crystal & symmetry & case & functional & remark & result \\
\hline
the reaction Si3H8* → SiH3SiH2* + SiH3* on Si/Ti-terminated C54-TiSi2(131) (axes a < b < c) & - & - & RPBE//rev-vdW-DF2 & it probably has a faster way to split; only an estimate, as no saddle converged & activation barrier from the adsorbed reactant 0.19 eV; energy of the transition state relative to the gas-phase reactant -0.49 eV \\
alpha-Al$_{2}$O$_{3}$ & R$\bar{3}$c & substitutional La impurity at the Al site next to a Cu interstitial defect, charge 0, spin 1/2, about C1 symmetry, nucleus: Cu with 3 O at 1.95 to 2.00 Å and 1 Al at 2.17 Å, part of the defect and with the most spin & r2SCAN on HSE06 geometries & this charge is never the stable one & net spin on the atom (in its Voronoi cell) 0.274 electrons \\
Ru & P6$_{3}$/mmc & pair of substitutional magnesium (replacing ruthenium) and interstitial carbon atoms, 96-site supercell & r²SCAN & not checked against measurements; the interaction reaches far, so further shells and periodic images may matter; only an order of magnitude, with no vibrational entropy & log10 of the equilibrium pairing constant (the pairs' concentration over the product of the lone atoms', all per host atom, in dilute solution at 100 °C) 5.9; log10 of the equilibrium pairing constant (the pairs' concentration over the product of the lone atoms', all per host atom, in dilute solution at 400 °C) 3.7 \\
B-for-Si substitutional defect at the coincidence heterointerface between C54 TiSi$_{2}$(001) and bcc Ta(110) & - & one solute atom per 1.18 nm², matched at 6:15 surface cells, rotated by 10.7°, Ta strained by 1.6% and 0.2%, with a the shortest axis and c the longest & RPBE & the same calculation in r2SCAN missed its lab check; an idealized interface, with no sites tried inside the Ta; may depend strongly on the coverage; the conductor would break within itself first & Rice-Wang change in the work of separation per solute atom (negative if embrittling) (solute on the Ta fracture surface) 0.14 eV \\
the reaction Ta(NH2)Cp(CO)2* → TaCp(NH)(CO)2* + H* on N-terminated ε-TaN(10-11) & - & - & r2SCAN+rVV10//rev-vdW-DF2 & this method puts whole depositions too far uphill & reaction energy (each species adsorbed separately) -1.21 eV \\
hexagonal 4H-SiC(0001) with one OH per top-layer Si & - & ordered monolayer of the aminosilane C15H35NSi (O-H* + R-SiMe2(NMe2) → O-SiMe2R* + HNMe2, R = undecyl), 3.05 molecules per nm², 1 per cell & rev-vdW-DF2 & this kind of calculation missed its lab check; on the hexagonally stacked one of this polytype's two terraces; such tilts were far too large; the reference surface relaxed to a lower form & tilt of the tails from the surface normal 45 degrees \\
amorphous In-Ga-Zn oxide (In:Ga:Zn = 1:1:2) & - & Zn atom (bonded to 4 O; 3.59 Å from the defect) at an O vacancy (charge 0; the missing O was bonded to 1 In, 1 Ga and 2 Zn; nearest metals Zn at 1.8 Å, In at 1.9 Å, Zn at 1.9 Å, Ga at 2.5 Å and Zn at 3.4 Å) & r²SCAN & not checked against measurements; a learned potential made the glass; with the core hole its sign may differ & initial-state Zn 1s binding-energy shift (relative to its element's mean in the defect-free film) -0.38 eV; initial-state Zn 1s binding-energy shift (relative to the same atom without the defect) -0.06 eV \\
α-quartz GeO$_{2}$ & - & substitutional Cd impurity at the Ge site & r2SCAN with HSE06 band edges & the carriers may be the host's own; a charge may not be stable; a further charge may be stable & highest stable charge 4 e \\
c-CCH(O)CH$_{2}$CH$_{2}$CCHCH$_{2}$CH$_{2}$/Ir(100) & - & - & rev-vdW-DF2 & some starts fell apart, so it may be short-lived & net Bader charge on the adsorbate -0.77 e; work function change on adsorption (one adsorbate per 1.19 nm²) -1.15 eV; highest harmonic wavenumber of the adsorbate 2987 cm-1 \\
monoclinic HfO$_{2}$ & P2$_{1}$/c & substitutional F impurity at the O site next to a substitutional Zr impurity at the Hf site, charge -1, on the O site with 3 Hf at 2.04 to 2.14 Å, atom: F with 2 Hf at 2.15 to 2.24 Å, 1 Zr at 2.26 Å and 6 O at 2.46 to 2.78 Å, part of the defect & PBEsol ΔSCF on r2SCAN geometries & such values missed their lab check, which had only other elements & core-level F 1s binding-energy shift (relative to F on O's site at charge +1) -0.69 eV \\
amorphous Ga2O3 & - & O atom (bonded to 3 Ga; 2.58 Å from the defect) at an O vacancy (charge +2; the missing O was bonded to 3 Ga; nearest metals Ga at 1.6 Å, Ga at 2.1 Å, Ga at 2.2 Å, Ga at 3.1 Å and Ga at 3.3 Å) & LAK on r2SCAN geometries & such values missed their lab check; a learned potential made the glass; includes a lasting rearrangement of the glass & quadrupole coupling C_Q of ¹⁷O 4.94 MHz \\
wurtzite GaN & - & H interstitial defect next to a N interstitial, net spin 0 μB at charge +2 and 1 μB at charge +1 & DD-r2SCAN + one-dimensional multiphonon theory with HSE06 coupling & a lower electronic state was found; the pair isn't bound at some charges; such values missed their lab check badly, and real capture can be far faster & direct multiphonon capture cross-section at 300 K (hole capture at charge +1) 3e-20 cm² \\
amorphous CaMgSi2O6 & - & one H2O molecule, at one cell's bottleneck, in a ring of 3 Ca, 1 Mg, 2 Si and 6 O atoms, centred 1.14 Å from the nearest atom of the undisturbed glass, closest contact H to O 1.37 Å & transition-state theory on r2SCAN+rVV10 & not checked against measurements; a learned potential made the glass; bonds of the glass change; for the intact gas, which may also react with the glass; a lower path may be missing; uncertain by an order of magnitude or more; a real film may be far more permeable & log10 of the permeability in mol/(m s Pa) (that cell's, dilute gas, 200 °C) -30.5; log10 of the permeability in mol/(m s Pa) (that cell's, dilute gas, 400 °C) -26.2; log10 of the permeability in mol/(m s Pa) (that cell's, dilute gas, 900 °C) -21.7 \\
clean (110) surface of molybdenum & - & N atom (bonded to 2 C and Ta; one of 2 alike) of intact adsorbed Ta(NMe2)5, coverage 0.89 per nm² & r2SCAN ΔSCF on r2SCAN+rVV10 geometries & not checked against measurements; partly dissociated, with a bond stretched by over 18%; at best metastable, as a reacted form is lower & initial-state part of the N 1s shift (relative to N bonded to 2 C and Ta in gaseous Ta(NMe2)5, a mean over 5 such atoms, after adding the adsorbate-free surface's work function) 1.49 eV \\
amorphous Ga-Zn oxide (Ga:Zn = 1:1) & - & O atom (neighbours Ga at 1.82 Å (which has 4 O), Zn at 1.89 Å (4 O), Zn at 1.96 Å (4 O)), defect-free, quenched sample 4, 1 eV broadening, energy scale calibrated to ZnO's measured peak & r2SCAN with half a core hole & such values missed their lab check; a learned potential made the glass & onset of the O K-edge absorption (where the cross-section reaches 0.25 Mb) 532.35 eV; centroid of the O K-edge absorption (over 528 to 548 eV) 539.04 eV; peak energy of the O K-edge absorption (1st of 2 peaks) 537.4 eV; peak energy of the O K-edge absorption (2nd of 2 peaks) 544.1 eV \\
rutile O$_{2}$Ti & - & substitutional Co impurity at the Ti site, charge -1, spin 2, about D2h symmetry, nucleus: O with 2 Ti at 1.93 to 1.94 Å and 1 Co at 1.97 Å, 1.97 Å from the atom with the most spin, mean of 2 alike & r2SCAN on HSE06 geometries & the ground state is unsure & quadrupole coupling eQVzz/h of ¹⁷O -2.46 MHz; net spin on the atom (in its Voronoi cell) 0.138 electrons \\
zinc blende AsGa & F$\bar{4}$3m & Ga-on-As antisite next to a vacancy on the As sublattice, charge +1 & r²SCAN & - & Bader charge of Ga (one atom 3.5 Å from the defect's centre) 0.45 e; Bader charge of As (mean over 2 atoms 5.0 Å from the defect's centre) -0.66 e; Bader charge of Ga (one atom 5.0 Å from the defect's centre) 0.59 e; Bader charge of As (mean over 2 atoms 5.1 Å from the defect's centre) -0.66 e; Bader charge of As (one atom 5.3 Å from the defect's centre) -0.64 e; Bader charge of As (mean over 2 atoms 5.6 Å from the defect's centre) -0.65 e \\
amorphous Ga-Zn-O with Ga:Zn = 5:1 & - & Ga atom (bonded to 4 O at 1.83 to 1.85 Å) (the lower in coupling of 2 such), defect-free, quenched sample 6 & r2SCAN with semicore states & such values missed their lab check; a learned potential made the glass; the sign means little, as η is near 1 & quadrupole coupling C_Q of ⁷¹Ga 13.7 MHz \\
monolayer WS$_{2}$ with an adsorbed Bi_3 cluster & - & unreacted with the surface & r2SCAN+rVV10 & this method missed its lab check & energy of the heaped or upright form less the flat-lying form 0.20 eV \\
orthorhombic (Pca2_1) Hf$_{0.5}$Zr$_{0.5}$O$_{2}$(001) ferroelectric capacitor with Mo(110) electrodes at zero bias & - & 8 cation planes thick, ordered alloy, bcc Mo strained to fit the film, abrupt single-domain model, polarization counted from cubic fluorite, with W in place of all the outermost cations and 1 O added for each outermost cation at its top interface, polarized away from the top interface & RPBE on r2SCAN+rVV10 geometries & not checked against measurements; the film became distorted at an interface & shift of the top interface's electron barrier from the stoichiometric interface's 0.77 eV \\
amorphous InGaZnO4 & - & O atom (bonded to 1 In, 1 Ga and 1 Zn; to 2 In, 1 Ga and 1 Zn without the defect; 2.81 Å from the defect) at an O vacancy (charge +2; the missing O was bonded to 3 In; nearest metals In at 2.1 Å, In at 2.2 Å, In at 2.4 Å, Ga at 3.2 Å and In at 3.3 Å) & r²SCAN & not checked against measurements; a learned potential made the glass; without the cell's charged background, about 0.2 eV higher per unit of positive charge; with the core hole its sign may differ & initial-state O 1s binding-energy shift (relative to its element's mean in the defect-free film) 0.59 eV; initial-state O 1s binding-energy shift (relative to the same atom without the defect) 0.22 eV \\
MoP & P$\bar{6}$m2 & Pd diffusing by the vacancy mechanism, on Mo's site, paired with a vacancy of Mo & r²SCAN & not checked against measurements; a structure wasn't relaxed in its final electronic state & solute-vacancy binding energy (positive if they attract) 0.23 eV \\
the gas-phase protolysis Al(CH3CH(CH3)O)(CH3)Cl + HCl → Al(CH3CH(CH3)O)Cl2 + CH4 & - & - & CCSD(T)//ωB97X-D3(BJ) & the same calculation in ωB97M-V missed its lab check on activation energies & activation enthalpy at 298 K (from separated reactants, singlet path) 22.7 kJ/mol \\
interstitial hydrogen in amorphous indium tin zinc oxide (In:Sn:Zn = 3:1:2) & - & mean over sites & HISS & a learned potential made the glass; not checked against measurements; in r2SCAN it would probably ionise first at some sites; a larger cell would probably lower r2SCAN's barrier at some sites & lowest single-hop barrier (charge -1, H moves among the metals) 0.92 eV \\